Relaxed structures from a DFT study of interstitial Si near the interface of SiO2 on Si(001) (model 3)

They can include metastable forms and reference structures, such as a clean host or a free molecule. Learned potentials proposed many of the starting structures, and made any amorphous part.

A periodic cell (H6O69Si134, charge +1, net moment 1 μB), relaxed in r2SCAN:
209
Lattice="10.8886 0 0 0 10.8886 0 0.5359 0.1607 30.0152" pbc="T T T"
O 2.817 8.205 0.133
O 8.327 2.714 0.237
Si 4.419 4.112 0.641
Si 1.662 7.116 0.59
Si 3.94 9.326 0.603
Si 1.297 1.307 0.718
Si 9.152 9.105 0.739
Si 7.262 1.57 0.77
Si 9.439 3.788 0.819
Si 7.462 7.388 0.756
Si 2.826 5.422 1.831
Si 5.585 8.222 1.923
Si 2.845 0.047 1.955
Si 8.333 5.531 1.957
Si 0.103 8.219 1.963
Si 5.694 2.778 2.06
Si 8.315 10.854 2.089
Si 0.054 2.641 2.168
Si 4.23 6.775 3.243
Si 4.239 1.394 3.319
Si 1.499 4.105 3.311
Si 1.469 9.582 3.333
Si 6.999 4.177 3.393
Si 9.724 6.8 3.365
Si 6.849 9.576 3.393
Si 9.644 1.28 3.506
Si 2.863 8.165 4.619
Si 8.305 2.749 4.749
Si 2.865 2.75 4.675
Si 0.172 5.446 4.726
Si 5.566 5.482 4.706
Si 8.286 8.178 4.673
Si 5.542 0.05 4.752
Si 0.157 10.86 4.802
Si 1.529 6.828 6.05
Si 4.183 9.527 6.047
Si 1.514 1.389 6.076
Si 6.924 1.403 6.094
Si 4.218 4.106 6.056
Si 9.692 4.087 6.087
Si 6.937 6.836 6.065
Si 9.638 9.507 6.09
Si 0.15 2.727 7.449
Si 5.567 2.757 7.435
Si 2.871 5.467 7.426
Si 8.305 5.454 7.41
Si 0.136 8.156 7.416
Si 5.567 8.197 7.42
Si 2.846 10.895 7.422
Si 8.293 10.908 7.432
Si 4.207 1.381 8.766
Si 9.659 1.37 8.807
Si 1.516 4.093 8.787
Si 6.947 4.105 8.787
Si 4.225 6.83 8.8
Si 9.673 6.796 8.774
Si 1.475 9.535 8.777
Si 6.918 9.56 8.79
Si 2.875 2.734 10.147
Si 11.034 5.437 10.133
Si 5.6 5.465 10.149
Si 2.841 8.193 10.146
Si 8.293 8.164 10.1
Si 5.551 10.938 10.137
Si 8.292 2.742 10.161
Si 11.017 10.881 10.155
Si 1.516 1.358 11.49
Si 6.889 1.406 11.518
Si 4.249 4.098 11.509
Si 9.679 4.098 11.51
Si 1.497 6.793 11.496
Si 6.965 6.821 11.508
Si 9.625 9.505 11.477
Si 4.188 9.589 11.496
Si 11.04 2.702 12.823
Si 10.959 8.104 12.822
Si 5.581 8.227 12.79
Si 8.217 10.853 12.793
Si 5.576 2.787 12.95
Si 2.902 5.459 12.856
Si 8.338 5.467 12.888
Si 2.843 10.921 12.917
Si 9.6 1.315 14.063
Si 1.419 9.455 14.129
Si 1.533 4.065 14.167
Si 4.276 6.89 14.178
Si 6.882 9.532 14.229
Si 4.221 1.399 14.317
Si 7.005 4.154 14.304
Si 9.654 6.811 14.321
Si 10.874 10.77 15.405
Si 8.391 2.68 15.532
Si 2.832 8.197 15.502
Si 3.014 2.942 15.643
Si 11.079 5.374 15.565
Si 5.845 5.801 15.597
Si 8.248 8.219 15.637
Si 5.578 10.907 15.647
O 1.041 0.892 16.15
Si 4.26 4.609 16.628
Si 10.108 3.652 16.813
Si 1.747 6.593 16.818
Si 7.237 1.167 16.907
Si 3.989 9.67 16.883
Si 9.379 9.781 16.914
O 2.38 2.624 17.174
Si 0.85 2.041 17.277
Si 6.884 7.183 17.259
O 3.05 5.601 17.393
O 8.322 10.938 17.464
H 3.06 10.605 17.574
O 6.597 2.053 18.143
O 4.789 4.052 18.143
H 9.663 4.044 18.163
O 1.073 7.141 18.2
O 10.006 8.98 18.209
Si 5.335 8.576 18.394
O 0.399 1.299 18.637
O 7.394 4.498 18.846
Si 6.179 3.43 18.863
O 9.521 6.419 18.895
Si 10.597 7.646 18.932
Si 7.935 6.04 19.108
Si 3.111 4.825 19.187
O 5.978 9.82 19.269
O 4.679 7.555 19.512
Si 10.911 1.191 20.202
O 5.666 3.159 20.346
O 11.028 8.059 20.429
O 9.305 1.082 20.478
O 7.723 6.302 20.704
O 0.687 10.698 20.743
O 4.664 0.763 20.794
Si 5.638 10.363 20.767
O 0.585 2.52 20.902
Si 4.513 7.634 21.138
O 3.18 2.864 21.172
Si 4.68 2.296 21.302
Si 10.926 9.359 21.397
O 7.027 10.83 21.42
O 3 7.201 21.523
Si 8.596 0.175 21.64
O 1.528 4.883 21.611
O 4.877 9.165 21.556
O 9.344 9.627 21.647
Si 1.712 3.257 21.777
O 5.51 6.649 21.925
Si 7.006 6.093 22.157
Si 2.346 6.025 22.435
O 6.99 4.53 22.601
O 5.275 2.478 22.785
O 0.8 9.082 22.78
O 8.799 0.906 23.055
O 3.538 5.207 23.154
O 1.521 2.735 23.279
O 7.694 6.947 23.346
Si 6.263 3.476 23.61
O 1.421 6.673 23.575
H 1.98 3.177 24.004
Si 0.668 8.037 24.006
O 10.019 7.68 24.232
O 7.296 2.552 24.426
Si 8.15 1.178 24.506
O 5.402 4.32 24.686
Si 3.984 5.085 24.698
Si 8.572 7.187 24.693
O 7.217 10.794 24.921
O 4.113 6.549 25.346
O 1.295 8.662 25.333
O 2.801 4.184 25.355
O 9.38 1.404 25.525
O 8.692 5.782 25.502
O 7.965 8.349 25.653
O 5.453 8.833 25.736
Si 6.906 9.548 25.925
H 2.857 10.585 25.855
O 0.782 2.704 26.196
Si 4.568 7.658 26.44
Si 2.156 9.447 26.457
Si 10.18 2.228 26.658
Si 2.067 3.563 26.66
O 9.348 3.589 26.974
Si 8.972 5.17 26.98
O 3.248 8.377 27.045
O 3.141 2.597 27.373
O 5.292 4.165 27.432
O 6.964 10.176 27.424
O 1.677 4.795 27.616
O 10.206 6.013 27.644
O 5.424 6.846 27.562
O 1.151 9.993 27.601
O 5.42 1.453 27.725
O 7.62 5.356 27.84
O 10.366 1.196 27.897
Si 4.601 2.812 28.028
Si 6.038 5.449 28.117
Si 6.177 0.226 28.484
Si 0.586 5.539 28.546
Si 11.04 10.778 28.598
O 9.932 9.738 29.177
O 1.358 6.752 29.284
H 7.718 7.311 29.337
O 5.102 10.191 29.274
O 7.227 0.913 29.493
O 4.456 3.092 29.617
O 10.903 4.46 29.595
H 2.351 2.395 29.724
O 5.785 5.356 29.722
O 0.939 0.353 29.928

A periodic cell (H6O69Si134, charge +3, net moment 1 μB), relaxed in r2SCAN:
209
Lattice="10.8886 0 0 0 10.8886 0 0.5359 0.1607 30.0152" pbc="T T T"
O 2.836 8.207 0.164
O 8.343 2.715 0.262
Si 4.385 4.079 0.597
Si 1.688 7.113 0.602
Si 3.96 9.324 0.62
Si 1.291 1.258 0.658
Si 9.148 9.07 0.72
Si 7.27 1.568 0.754
Si 7.449 7.37 0.752
Si 9.454 3.778 0.859
Si 2.834 5.407 1.849
Si 5.593 8.21 1.948
Si 2.843 0.049 1.957
Si 5.666 2.757 2.043
Si 8.317 5.525 1.976
Si 0.097 8.209 1.974
Si 8.321 10.836 2.081
Si 0.083 2.599 2.165
Si 4.221 6.771 3.243
Si 4.229 1.39 3.321
Si 1.495 4.094 3.308
Si 1.46 9.585 3.32
Si 6.965 4.169 3.371
Si 9.714 6.799 3.372
Si 6.853 9.578 3.395
Si 9.637 1.273 3.49
Si 2.853 8.168 4.627
Si 2.864 2.755 4.69
Si 8.29 2.751 4.74
Si 0.167 5.442 4.728
Si 5.555 5.487 4.714
Si 8.287 8.185 4.689
Si 5.54 0.054 4.758
Si 0.148 10.856 4.809
Si 1.516 6.835 6.049
Si 4.173 9.537 6.041
Si 1.498 1.398 6.068
Si 6.916 1.413 6.093
Si 4.211 4.121 6.064
Si 9.674 4.095 6.074
Si 6.922 6.847 6.057
Si 9.629 9.519 6.101
Si 8.285 0.04 7.445
Si 0.132 2.741 7.447
Si 5.568 2.778 7.445
Si 2.861 5.487 7.439
Si 8.288 5.469 7.399
Si 0.132 8.169 7.429
Si 5.555 8.21 7.418
Si 2.836 10.909 7.418
Si 4.185 1.409 8.751
Si 9.649 1.395 8.815
Si 1.494 4.112 8.78
Si 6.95 4.132 8.792
Si 9.64 6.816 8.759
Si 4.218 6.856 8.805
Si 1.469 9.561 8.78
Si 6.895 9.583 8.783
Si 5.529 0.086 10.122
Si 2.855 2.755 10.144
Si 10.994 5.456 10.111
Si 8.272 8.193 10.091
Si 8.297 2.78 10.18
Si 5.594 5.49 10.152
Si 2.84 8.231 10.153
Si 11.017 10.918 10.164
Si 1.453 6.822 11.439
Si 1.509 1.396 11.516
Si 6.853 1.455 11.494
Si 4.225 4.127 11.492
Si 9.699 4.12 11.546
Si 6.953 6.857 11.505
Si 9.602 9.546 11.454
Si 4.171 9.655 11.506
Si 8.203 10.925 12.749
Si 2.828 5.481 12.787
Si 10.955 8.151 12.776
Si 5.565 8.28 12.772
Si 11.084 2.747 12.897
Si 5.535 2.811 12.947
Si 8.336 5.506 12.883
Si 2.833 0.092 12.965
Si 4.119 6.97 14.041
Si 9.573 1.359 14.063
Si 1.372 9.503 14.124
Si 6.891 9.603 14.18
Si 1.632 4.101 14.261
Si 6.968 4.185 14.255
Si 9.722 6.822 14.273
Si 4.203 1.472 14.405
Si 5.626 5.816 15.347
Si 10.859 10.83 15.422
Si 8.359 2.738 15.518
Si 2.735 8.207 15.496
Si 8.386 8.338 15.492
Si 11.144 5.433 15.584
Si 5.586 10.936 15.66
Si 3.101 3.004 15.9
O 1.035 1.016 16.072
Si 6.676 7.399 16.692
Si 10.091 3.726 16.762
Si 3.814 9.794 16.807
Si 7.245 1.215 16.912
Si 4.292 4.794 16.863
Si 1.783 6.606 16.944
Si 9.394 9.829 16.972
Si 0.78 2.077 17.275
O 2.307 2.668 17.341
O 3.108 5.739 17.503
H 2.921 10.745 17.514
O 8.31 10.976 17.482
O 6.621 2.136 18.149
H 9.641 4.2 18.076
Si 5.36 8.784 18.094
O 1.011 7.198 18.249
O 5.608 4.723 18.321
O 9.886 8.95 18.273
O 11.146 1.215 18.542
Si 6.397 6.274 18.639
Si 10.581 7.691 19.044
Si 6.49 3.41 19.102
O 6.022 9.868 19.113
O 9.532 6.43 19.174
O 5.199 7.351 19.324
O 7.916 4.098 19.49
Si 8.26 5.686 19.854
Si 10.858 1.266 20.137
O 5.584 3.106 20.358
O 9.267 1.194 20.48
O 11.064 8.194 20.497
O 0.576 2.664 20.637
Si 5.676 10.369 20.633
O 4.604 0.676 20.706
O 0.657 10.835 20.794
Si 4.81 7.496 21.026
O 3.126 2.766 21.192
O 3.287 7.063 21.225
Si 4.607 2.195 21.291
O 1.664 4.948 21.341
O 5.054 9.044 21.348
O 7.016 10.904 21.298
O 8.349 5.9 21.44
Si 10.905 9.496 21.456
Si 8.56 0.284 21.633
Si 1.667 3.334 21.613
O 5.843 6.514 21.734
O 9.313 9.74 21.664
Si 2.46 6.048 22.214
Si 7.139 5.908 22.53
O 5.236 2.277 22.77
O 6.861 4.386 22.941
O 0.718 9.234 22.874
O 8.664 1.032 23.045
O 1.239 2.934 23.107
O 3.58 5.255 23.074
O 1.506 6.81 23.246
O 7.508 6.893 23.734
Si 6.065 3.244 23.781
H 1.62 3.368 23.88
Si 0.665 8.009 23.934
O 10.033 7.528 24.148
Si 8.11 1.111 24.562
O 7.069 2.348 24.654
Si 3.847 5.052 24.657
O 5.059 4.004 24.776
Si 8.657 7.12 24.87
O 7.357 10.606 24.916
O 2.511 4.355 25.261
O 4.187 6.479 25.311
O 1.296 8.454 25.335
O 9.367 1.408 25.525
O 8.824 5.683 25.597
O 5.601 8.703 25.73
H 2.781 10.473 25.73
O 8.169 8.287 25.885
Si 7.025 9.442 25.999
O 0.77 2.662 26.202
Si 4.639 7.582 26.415
Si 2.159 9.327 26.402
Si 2.035 3.574 26.605
Si 10.185 2.17 26.686
O 3.322 8.334 26.985
O 9.378 3.515 27.112
Si 9.042 5.103 27.09
O 3.236 2.656 27.157
O 5.449 4.112 27.434
O 6.989 10.156 27.454
O 5.458 6.784 27.569
O 1.177 9.877 27.572
O 5.4 1.411 27.725
O 1.716 4.706 27.702
O 10.269 5.972 27.72
O 10.396 1.091 27.879
O 7.698 5.361 27.937
Si 4.629 2.811 27.955
Si 6.106 5.415 28.145
Si 6.185 0.215 28.486
Si 0.651 5.505 28.603
Si 11.073 10.674 28.568
O 9.95 9.655 29.157
O 1.431 6.743 29.285
H 7.682 7.317 29.337
O 5.131 10.18 29.301
O 7.24 0.931 29.474
O 4.377 3.117 29.538
H 2.311 2.323 29.625
O 10.964 4.474 29.695
O 5.795 5.33 29.743
O 0.965 0.252 29.909

A periodic cell (H6O69Si134, charge +4), relaxed in r2SCAN:
209
Lattice="10.8886 0 0 0 10.8886 0 0.5359 0.1607 30.0152" pbc="T T T"
O 2.837 8.209 0.167
O 8.352 2.712 0.266
Si 1.29 1.249 0.635
Si 4.386 4.077 0.575
Si 1.687 7.114 0.583
Si 3.965 9.327 0.604
Si 7.273 1.565 0.734
Si 7.447 7.361 0.734
Si 9.144 9.067 0.697
Si 9.464 3.778 0.848
Si 2.837 5.406 1.848
Si 5.597 8.206 1.944
Si 2.843 0.05 1.953
Si 5.665 2.755 2.037
Si 8.316 5.524 1.975
Si 0.094 8.21 1.97
Si 8.325 10.831 2.078
Si 0.098 2.595 2.158
Si 4.222 6.772 3.231
Si 4.231 1.388 3.312
Si 1.498 4.095 3.301
Si 1.462 9.584 3.306
Si 6.962 4.167 3.359
Si 9.714 6.8 3.364
Si 6.855 9.575 3.387
Si 9.641 1.276 3.473
Si 2.856 8.168 4.632
Si 2.866 2.754 4.694
Si 8.291 2.751 4.742
Si 0.169 5.442 4.729
Si 5.557 5.49 4.716
Si 8.289 8.184 4.695
Si 5.542 0.053 4.758
Si 0.149 10.854 4.809
Si 1.516 6.835 6.046
Si 4.175 9.538 6.038
Si 1.497 1.397 6.063
Si 6.918 1.411 6.089
Si 4.212 4.123 6.06
Si 9.675 4.097 6.069
Si 6.923 6.847 6.056
Si 9.631 9.521 6.099
Si 2.862 5.487 7.448
Si 8.291 5.469 7.407
Si 0.136 8.17 7.437
Si 5.555 8.211 7.427
Si 2.838 10.909 7.426
Si 8.286 0.041 7.455
Si 0.133 2.74 7.453
Si 5.571 2.779 7.452
Si 4.186 1.412 8.752
Si 9.65 1.397 8.819
Si 1.495 4.112 8.782
Si 6.951 4.133 8.795
Si 9.641 6.819 8.761
Si 4.218 6.858 8.809
Si 1.471 9.563 8.784
Si 6.895 9.583 8.787
Si 5.529 0.087 10.132
Si 10.996 5.457 10.121
Si 8.273 8.193 10.102
Si 2.857 2.756 10.156
Si 8.299 2.782 10.192
Si 5.596 5.491 10.163
Si 2.841 8.232 10.167
Si 11.019 10.919 10.175
Si 1.454 6.823 11.447
Si 1.51 1.397 11.524
Si 6.853 1.458 11.501
Si 4.226 4.128 11.5
Si 6.954 6.858 11.514
Si 9.603 9.547 11.462
Si 4.172 9.658 11.514
Si 9.701 4.122 11.554
Si 2.829 5.481 12.799
Si 10.957 8.152 12.787
Si 5.565 8.282 12.783
Si 8.203 10.926 12.758
Si 11.086 2.749 12.91
Si 8.337 5.507 12.895
Si 2.835 0.094 12.978
Si 5.537 2.813 12.958
Si 9.572 1.361 14.07
Si 4.12 6.971 14.05
Si 1.374 9.503 14.133
Si 6.892 9.605 14.189
Si 1.635 4.101 14.274
Si 6.969 4.187 14.266
Si 9.723 6.823 14.285
Si 4.206 1.475 14.415
Si 5.624 5.816 15.357
Si 10.86 10.832 15.43
Si 8.361 2.739 15.528
Si 2.737 8.208 15.507
Si 8.388 8.341 15.502
Si 11.146 5.433 15.595
Si 5.586 10.937 15.667
Si 3.107 3.007 15.916
O 1.038 1.025 16.065
Si 6.677 7.4 16.698
Si 10.094 3.726 16.773
Si 3.817 9.794 16.815
Si 7.244 1.216 16.92
Si 4.301 4.795 16.888
Si 1.786 6.606 16.957
Si 9.397 9.833 16.985
Si 0.784 2.073 17.282
O 2.311 2.665 17.349
O 3.111 5.741 17.513
H 2.921 10.746 17.516
O 8.311 10.978 17.486
O 6.615 2.139 18.149
H 9.643 4.2 18.085
Si 5.36 8.781 18.107
O 5.601 4.725 18.322
O 1.011 7.201 18.255
O 9.888 8.95 18.279
O 11.143 1.199 18.536
Si 6.4 6.276 18.648
Si 6.487 3.408 19.109
Si 10.582 7.692 19.054
O 6.023 9.871 19.116
O 9.532 6.43 19.175
O 5.2 7.355 19.325
O 7.912 4.099 19.486
Si 8.263 5.684 19.859
Si 10.858 1.264 20.134
O 5.578 3.107 20.361
O 9.267 1.194 20.476
O 11.064 8.196 20.505
O 0.577 2.668 20.613
Si 5.677 10.373 20.638
O 4.601 0.676 20.706
O 0.659 10.838 20.797
Si 4.809 7.499 21.032
O 3.121 2.765 21.194
O 3.286 7.068 21.221
Si 4.6 2.193 21.295
O 1.664 4.952 21.329
O 7.016 10.91 21.3
O 8.35 5.896 21.443
O 5.06 9.045 21.352
Si 10.906 9.5 21.463
Si 8.562 0.288 21.634
Si 1.659 3.337 21.601
O 5.843 6.509 21.728
O 9.314 9.745 21.669
Si 2.458 6.048 22.206
Si 7.136 5.904 22.529
O 5.231 2.275 22.773
O 6.858 4.381 22.94
O 0.719 9.236 22.88
O 8.666 1.041 23.044
O 1.215 2.94 23.091
O 3.581 5.256 23.065
O 1.507 6.808 23.243
O 7.502 6.889 23.734
Si 6.061 3.242 23.78
H 1.599 3.368 23.864
Si 0.664 8.005 23.931
O 10.032 7.522 24.142
Si 8.105 1.113 24.557
Si 3.844 5.052 24.646
O 7.063 2.348 24.658
O 5.057 4.006 24.776
Si 8.656 7.117 24.863
O 7.355 10.604 24.907
O 2.509 4.354 25.251
O 4.18 6.477 25.308
O 1.29 8.444 25.339
O 9.356 1.403 25.532
O 8.822 5.681 25.594
O 5.6 8.702 25.721
H 2.773 10.472 25.716
O 8.17 8.284 25.88
Si 7.026 9.438 25.983
O 0.767 2.658 26.19
Si 4.637 7.583 26.404
Si 2.159 9.324 26.391
Si 2.031 3.571 26.588
Si 10.183 2.17 26.679
O 3.325 8.339 26.983
O 9.383 3.517 27.119
Si 9.039 5.102 27.084
O 3.229 2.653 27.152
O 5.442 4.113 27.43
O 6.989 10.15 27.444
O 5.456 6.789 27.565
O 1.184 9.876 27.572
O 5.4 1.413 27.719
O 1.711 4.7 27.691
O 10.259 5.975 27.726
O 10.402 1.099 27.883
Si 4.624 2.81 27.939
O 7.695 5.356 27.936
Si 6.103 5.419 28.131
Si 6.188 0.214 28.465
Si 0.651 5.506 28.587
Si 11.074 10.674 28.553
O 9.945 9.653 29.143
O 1.436 6.743 29.272
H 7.677 7.307 29.32
O 5.136 10.185 29.296
O 7.244 0.928 29.462
O 4.371 3.113 29.53
H 2.309 2.308 29.597
O 10.977 4.484 29.699
O 5.793 5.333 29.735
O 0.955 0.239 29.914

A periodic cell (H6O69Si134, charge +1, net moment 1 μB), relaxed in r2SCAN:
209
Lattice="10.8886 0 0 0 10.8886 0 0.5359 0.1607 30.0152" pbc="T T T"
O 2.814 8.194 0.136
O 8.324 2.704 0.237
Si 4.409 4.103 0.64
Si 1.659 7.104 0.596
Si 3.934 9.316 0.612
Si 1.292 1.294 0.718
Si 9.146 9.094 0.743
Si 7.257 1.562 0.77
Si 9.437 3.776 0.823
Si 7.457 7.377 0.759
Si 2.822 5.413 1.838
Si 5.581 8.213 1.928
Si 2.839 0.037 1.959
Si 8.33 5.521 1.959
Si 0.099 8.208 1.965
Si 5.687 2.769 2.058
Si 8.31 10.845 2.09
Si 0.051 2.629 2.171
Si 4.228 6.766 3.248
Si 4.234 1.385 3.322
Si 1.495 4.093 3.316
Si 1.466 9.572 3.338
Si 6.995 4.167 3.393
Si 9.721 6.79 3.369
Si 6.846 9.567 3.397
Si 9.64 1.27 3.509
Si 2.862 8.156 4.624
Si 2.862 2.741 4.682
Si 0.17 5.437 4.73
Si 5.567 5.475 4.709
Si 8.285 8.17 4.678
Si 5.54 0.042 4.756
Si 8.303 2.741 4.75
Si 0.155 10.852 4.806
Si 1.512 1.38 6.083
Si 6.923 1.395 6.097
Si 4.218 4.098 6.058
Si 9.69 4.078 6.091
Si 1.529 6.819 6.053
Si 6.937 6.827 6.072
Si 4.183 9.519 6.053
Si 9.637 9.499 6.095
Si 5.568 2.752 7.435
Si 8.305 5.446 7.415
Si 2.874 5.46 7.428
Si 0.138 8.149 7.418
Si 5.568 8.189 7.427
Si 2.847 10.886 7.43
Si 8.293 10.903 7.436
Si 0.148 2.72 7.457
Si 4.21 1.377 8.768
Si 9.657 1.363 8.816
Si 1.522 4.087 8.79
Si 6.946 4.097 8.79
Si 4.227 6.821 8.808
Si 9.678 6.789 8.778
Si 1.476 9.525 8.785
Si 6.921 9.556 8.796
Si 11.044 5.433 10.136
Si 8.3 8.159 10.102
Si 5.554 10.939 10.142
Si 2.879 2.726 10.154
Si 8.288 2.738 10.17
Si 5.602 5.456 10.158
Si 2.844 8.185 10.156
Si 11.019 10.874 10.162
Si 1.517 1.351 11.496
Si 6.886 1.402 11.535
Si 4.249 4.089 11.519
Si 9.687 4.095 11.504
Si 1.508 6.78 11.511
Si 6.973 6.821 11.504
Si 9.63 9.497 11.486
Si 4.19 9.592 11.495
Si 11.045 2.704 12.822
Si 10.97 8.099 12.834
Si 5.578 8.222 12.777
Si 8.221 10.845 12.803
Si 2.91 5.444 12.878
Si 8.355 5.471 12.876
Si 2.846 10.917 12.925
Si 5.568 2.78 12.972
Si 9.617 1.305 14.064
Si 1.435 9.442 14.148
Si 1.543 4.043 14.194
Si 4.305 6.87 14.187
Si 6.879 9.52 14.23
Si 7.031 4.153 14.289
Si 9.667 6.806 14.336
Si 4.203 1.393 14.353
Si 10.898 10.774 15.42
Si 8.397 2.676 15.518
Si 2.852 8.16 15.507
Si 11.096 5.367 15.582
Si 5.897 5.801 15.572
Si 8.263 8.231 15.644
Si 2.997 2.932 15.706
Si 5.575 10.892 15.651
O 1.076 0.911 16.147
Si 4.255 4.634 16.504
Si 10.097 3.65 16.811
Si 1.753 6.59 16.842
Si 7.224 1.181 16.883
Si 3.995 9.638 16.888
Si 9.376 9.81 16.933
Si 0.828 2.039 17.283
O 2.343 2.677 17.257
Si 6.922 7.15 17.259
O 8.307 10.964 17.479
O 3.061 5.602 17.556
H 3.078 10.549 17.628
O 6.547 2.101 18.096
H 9.665 4.041 18.167
O 4.856 4.277 18.227
O 1.074 7.191 18.201
O 9.98 9.007 18.244
Si 5.347 8.512 18.371
O 0.359 1.255 18.616
Si 6.23 3.459 18.878
O 7.469 4.487 18.903
O 9.553 6.435 18.942
Si 10.607 7.682 18.949
Si 7.972 6.049 19.136
Si 3.604 5.155 19.153
O 5.985 9.735 19.277
O 4.671 7.458 19.511
Si 10.89 1.194 20.188
O 5.675 3.158 20.338
O 11.056 8.091 20.444
O 9.288 1.085 20.483
O 4.676 0.752 20.743
O 7.719 6.315 20.728
Si 5.639 10.344 20.745
O 0.574 2.552 20.825
O 0.684 10.73 20.776
O 3.167 2.844 21.092
Si 4.505 7.625 21.157
Si 4.664 2.282 21.264
Si 10.934 9.381 21.418
O 7.02 10.806 21.41
O 1.53 4.885 21.541
O 2.989 7.194 21.509
O 4.851 9.159 21.533
Si 8.586 0.171 21.643
Si 1.712 3.262 21.711
O 9.347 9.631 21.658
O 5.498 6.639 21.939
Si 7 6.083 22.175
Si 2.313 6.013 22.407
O 6.968 4.515 22.597
O 5.236 2.47 22.757
O 0.801 9.1 22.804
O 8.771 0.907 23.055
O 3.502 5.201 23.137
O 1.517 2.734 23.212
O 7.668 6.933 23.372
O 1.372 6.658 23.532
Si 6.225 3.459 23.596
H 1.959 3.17 23.951
Si 0.649 8.026 24.004
O 9.995 7.688 24.221
O 7.248 2.531 24.419
Si 8.121 1.169 24.508
O 5.362 4.306 24.666
Si 3.948 5.077 24.684
Si 8.562 7.18 24.709
O 7.2 10.775 24.918
O 2.765 4.175 25.333
O 4.085 6.54 25.333
O 1.288 8.605 25.345
O 9.348 1.406 25.526
O 8.701 5.774 25.51
O 7.956 8.338 25.671
O 5.442 8.814 25.725
H 2.828 10.555 25.83
Si 6.89 9.535 25.931
O 0.766 2.684 26.183
Si 4.554 7.642 26.433
Si 2.141 9.421 26.456
Si 2.047 3.549 26.647
Si 10.164 2.216 26.659
O 9.345 3.582 26.982
Si 8.969 5.163 26.992
O 3.244 8.366 27.048
O 3.131 2.591 27.355
O 5.286 4.15 27.422
O 6.944 10.167 27.424
O 5.414 6.827 27.545
O 1.658 4.78 27.604
O 1.135 9.976 27.593
O 5.403 1.441 27.726
O 10.197 6.008 27.659
O 7.61 5.346 27.838
O 10.354 1.178 27.89
Si 4.587 2.804 28.022
Si 6.028 5.434 28.112
Si 6.163 0.22 28.489
Si 0.582 5.526 28.552
Si 11.03 10.763 28.597
O 9.924 9.725 29.178
O 1.364 6.734 29.284
H 7.711 7.302 29.34
O 5.094 10.183 29.281
O 7.22 0.91 29.488
O 4.438 3.09 29.609
O 10.903 4.444 29.598
H 2.344 2.38 29.721
O 5.771 5.346 29.715
O 0.935 0.342 29.92
